Computed values

TiCp2 adsorbed on Si/Ti-terminated Ti5Si3(0001) by rev-vdW-DF2 (remark: the program warned about an electronic state) -> ΔΦ (after minus before adsorption) at one adsorbate per 1.44 nm² -0.57 eV, highest harmonic vibrational frequency of the adsorbate 3107 cm⁻¹
Ni(CO)4 adsorbate on the NiAl(110) slab with mixed Al–Ni termination and a pre-existing adlayer of 4.3 CO units per nm², periodic surface cell of 0.94 square nanometres by rev-vdW-DF2 (remark: an adsorbed state may be short-lived; it may split as it lands) -> Δφ on adsorption 0.14 eV